First-principles data

## calcium-ferrite-type CaGa<sub>2</sub>O<sub>4</sub> in Pnma, (101) facet, outermost layer O (out of GaO), subsurface O, Ga (out of GaO) and Ca
DFT-r2SCAN results
surface energy: 1.4 J/m2

## Sr3InCrO6 in R-3c
r²SCAN+U results
distance between the nearest chromium and oxygen atoms: 2.02 Å
distance between the nearest indium and oxygen atoms: 2.22 Å
distance between the nearest strontium and oxygen atoms: 2.51 Å

## monoclinic HfO2 in P21/c, vacancy of Hf next to interstitial Li
PBE0 results
remark: the host may rearrange around v_Hf–Li_i(0)
metastable trap level E<sub>t</sub> − E<sub>v</sub> (0/-): 1.85 eV

## TiMnIrGe (titanium manganese iridium germanide) in F-43m, (100) facet, outermost layer half a plane of MnIr, subsurface TiGe, from the bulk band edges
DFT-r2SCAN results
electron affinity χ: 3.2 eV

## Ba<sub>2</sub>LaTaO<sub>6</sub> (barium lanthanum tantalum oxide) in C2/m, titanium-on-tantalum substitution
DFT-HSE06 results
trap level E<sub>t</sub> − E<sub>v</sub> (-/2-): 4.72 eV
trap depth E<sub>c</sub> − E<sub>t</sub> (-/2-): 0.38 eV

## HgBeSe<sub>2</sub> (mercury beryllium selenide) in I-42d, missing mercury atom, in the growth that favours it most
r²SCAN with HSE06 band edges results
midgap formation energy: 0.85 eV

## MgO2 in Pa-3, (100) surface, ending in O over Mg
DFT-r2SCAN results
surface energy: 1.0 J/m2

## Ca3Ni4In4 in I-43m, (110) surface, ending in Ni over CaNi2In2
DFT-r2SCAN results
E<sub>vac</sub> − E<sub>F</sub>: 3.8 eV

## Bi<sub>4</sub>GeTe<sub>7</sub> in P-3m1, neutral missing germanium atom, Ge-rich
r²SCAN+rVV10 results
unrelaxed defect formation energy: 0.86 eV
change in net magnetisation: 0.0 μ_B

## lithium hexafluorohafnate in P-31m, scandium-on-hafnium substitution
r²SCAN with HSE06 band edges results
remark: further charges may be stable
trap level E<sub>t</sub> − E<sub>v</sub> (0/-): 3.32 eV
trap depth E<sub>c</sub> − E<sub>t</sub> (0/-): 6.58 eV

## La<sub>8</sub>PTe<sub>4</sub>S<sub>3</sub> in R-3m, neutral missing sulfur atom, S-rich
r²SCAN+rVV10 results
unrelaxed defect formation energy: 5.67 eV

## β-lithium orthotantalate, oxygen self-interstitial
r²SCAN with HSE06 band edges results
trap level E<sub>t</sub> − E<sub>v</sub> (2+/+): 0.43 eV
trap depth E<sub>c</sub> − E<sub>t</sub> (2+/+): 5.78 eV
trap level E<sub>t</sub> − E<sub>v</sub> (+/0): 1.27 eV
trap depth E<sub>c</sub> − E<sub>t</sub> (+/0): 4.94 eV
trap level E<sub>t</sub> − E<sub>v</sub> (0/2-): 3.87 eV
trap depth E<sub>c</sub> − E<sub>t</sub> (0/2-): 2.34 eV

## LiTaO3 in Pnma, N on O's site, site 8d at 0.2 0.6 0.71
DFT-HSE06 results
trap level E<sub>t</sub> − E<sub>v</sub> (3+/2+): 1.64 eV
trap depth E<sub>c</sub> − E<sub>t</sub> (3+/2+): 2.60 eV
trap level E<sub>t</sub> − E<sub>v</sub> (0/-): 1.76 eV
trap depth E<sub>c</sub> − E<sub>t</sub> (0/-): 2.48 eV

## calcium indate in Fd-3m, missing oxygen atom
r²SCAN with HSE06 band edges results
remark: further charges may be stable
trap level E<sub>t</sub> − E<sub>v</sub> (2+/+): 2.10 eV
trap depth E<sub>c</sub> − E<sub>t</sub> (2+/+): 1.46 eV
trap level E<sub>t</sub> − E<sub>v</sub> (+/0): 2.65 eV
trap depth E<sub>c</sub> − E<sub>t</sub> (+/0): 0.91 eV

## As2SeS2 in P21/c, F on Se's site
DD-RSH-CAM results
trap level E<sub>t</sub> − E<sub>v</sub> (+/0): 1.20 eV
trap depth E<sub>c</sub> − E<sub>t</sub> (+/0): 0.75 eV
trap level E<sub>t</sub> − E<sub>v</sub> (0/-): 1.51 eV
trap depth E<sub>c</sub> − E<sub>t</sub> (0/-): 0.45 eV

## InAlTe<sub>3</sub> (indium aluminum telluride) in Cc, missing indium atom
DFT-HSE06 results
trap level E<sub>t</sub> − E<sub>v</sub> (+/0): 0.38 eV
trap depth E<sub>c</sub> − E<sub>t</sub> (+/0): 1.22 eV
trap level E<sub>t</sub> − E<sub>v</sub> (0/-): 0.48 eV
trap depth E<sub>c</sub> − E<sub>t</sub> (0/-): 1.12 eV
trap level E<sub>t</sub> − E<sub>v</sub> (-/2-): 1.16 eV
trap depth E<sub>c</sub> − E<sub>t</sub> (-/2-): 0.44 eV

## CuSrSeF in P4/nmm, missing copper atom, in the growth that favours it most
r²SCAN with HSE06 band edges results
energy of formation for net charge 0 with the electron chemical potential at the VBM: 0.50 eV
energy of formation for net charge -1 with the electron chemical potential at the VBM: 0.61 eV

## Ca3Ge2P4 in P21/c, C on P's site, site 4e at 0.04 0.69 0.22
r²SCAN with HSE06 band edges results
remark: further charges may be stable
trap level E<sub>t</sub> − E<sub>v</sub> (0/-): 0.15 eV
trap depth E<sub>c</sub> − E<sub>t</sub> (0/-): 1.22 eV

## MnTa<sub>2</sub>Se<sub>6</sub> (manganese tantalum selenide) in C2/m, (40-1) facet, outermost layer Se, subsurface Ta
r²SCAN+rVV10 results
local magnetic moment of the topmost Mn atoms: 4.21 μ_B

## CsCl-type RuSi in Pm-3m, dilute In solute
DFT-r2SCAN results
remark: it replaces Si
dissolution energy at saturation: 0.88 eV
volume change of the host lattice: 7.7 Å³ per solute atom

## baddeleyite (zirconia), silicon-oxygen pair (Si<sub>Zr</sub>–O<sub>i</sub>)
DFT-r2SCAN results
remark: the host may rearrange around Si_Zr–O_i(+2)
E<sub>bind</sub> (energy cost of separating the pair) for Si<sub>Zr</sub> (q = 0) + O<sub>i</sub> (q = +2) -> (Si<sub>Zr</sub>-O<sub>i</sub>) (q = +2): 0.80 eV

## CuPt<sub>2</sub>S<sub>4</sub> (copper platinum sulfide) in P2/m, chlorine-on-sulfur substitution, site 2m at 0.25 0 0.76
DD-RSH-CAM results
trap level E<sub>t</sub> − E<sub>v</sub> (+/0): 0.75 eV
trap depth E<sub>c</sub> − E<sub>t</sub> (+/0): 0.10 eV

## C14 Fe<sub>2</sub>Ti, (10-11) facet, outermost layer half a plane of Fe, subsurface TiFe
DFT-r2SCAN results
E<sub>vac</sub> − E<sub>F</sub>: 3.6 eV

## Sr<sub>3</sub>MoN<sub>4</sub> (strontium molybdenum nitride) in C2/c, neutral missing strontium atom, site 8f at 0.19 0.47 0.8, Sr-rich
DFT-r2SCAN results
formation energy: 5.6 eV